| crystal | space group | system | functional | result |
|---|---|---|---|---|
| Th4Fe3H22 | P-43m | - | r2SCAN | ΔH_f -0.37 eV atom⁻¹ |
| orthorhombic CoLiB4 | Cmmm, No. 65 | spin-orbit: if heavy | linear response in r²SCAN | dimensionless e-ph coupling constant 0.43 |
| orthorhombic FeCa6N5(101) surface | Pbcm, No. 57 | - | r2SCAN | ionization potential (IP) 1.80 eV |
| monoclinic CuP2 | P2_1/c, No. 14 | - | r2SCAN | G-modulus 58.9 GPa; Young modulus 147 GPa |